Computed values

| formula | space group | system | theory | ε∞ (AMSET input) |
|---|---|---|---|---|
| chalcopyrite CuGaTe₂ | - | temperature: 300, bands: hse06, carriers: electrons, doping: 19 | perturbation theory (r2SCAN) | 11.5 |
| AlSe | P63/mmc | - | perturbation theory (r2SCAN) | 5.9 |